Simulation summary

Mg3Sn5O8 in Cmm2 by r²SCAN+rVV10 -> hole effective mass (harmonic mean over directions) 0.552 m0
RbK2TeH in P4/mmm, Se substituting for Te, 1 in 8 by r2SCAN -> ΔE_sub 0.08 eV
Cd6S5Se in P-4m2, Hg incorporated on the Cd sublattice (site 1 of 3), 1 in 12 by r2SCAN -> ΔE_sub 1.22 eV
AgCu2 in Cm, neutral vacancy on the Ag sublattice (site 1 of 3), 36-atom cell by r²SCAN+D3(BJ) -> density of states N(E) averaged over approximately EF ± 0.4 eV 0.284 states/eV per atom
B4P3As in I-42m by PBEsol+D3(BJ) (remark: doubtful) -> conduction-band effective mass 0.30 m0
TaCoNi2 in I-4m2 by SevenNet-l3i5 (machine-learned potential) -> formation energy from the elements -0.32 eV per atom
TaNbWSi6 in Fmm2, (100) surface, 6.9 Å film by PBEsol -> specific surface energy 2.37 J/m^2
CsH2I (100) in Pmmn, 10.8 Å film by LDA -> E_vac − E_CBM 1.62 eV
VPd6CuAu in Cm by PBEsol -> density 12.28 g/cc, mean NN distance 2.616 Å, a-axis length 8.552 Å, b lattice parameter 3.879 Å, lattice parameter c 8.112 Å, ∠(a, c) of the conventional cell 107.3 deg
Co3Cu5 in R-3m, (11-20) surface, 3.7 Å film by MEAM (force field) -> specific surface energy 1.63 J/m^2
ScNi2 in Fd-3m, Ti substituting for Sc, 1 in 8 by PBEsol -> ΔE_sub 0.58 eV
Ti3Cu4Si2 in P-62m, neutral vacancy on the Ti sublattice, 27-atom cell by PBEsol -> density of states N(E) averaged over approximately EF ± 0.4 eV 0.578 states/eV per atom